DFT results

[DFT-r2SCAN] Heusler LuNi2Sn (Fm-3m), (111) surface, ending in Lu over Ni and, on the other side, ending in Ni over Sn: mean E_surf = 1.50 J/m², isotropic part of the mean tensile surface stress = 4.1 N/m
[DFT-r2SCAN] cubic OsSmBa2O6 (100) surface (Fm-3m), outermost layer SmOsO4, subsurface O and, on the other side, outermost layer O, subsurface 2 Ba: mean E_surf = 1.14 J/m², filled surface-state level above E_v = 0.45 eV, isotropic part of the mean tensile surface stress = 1.4 N/m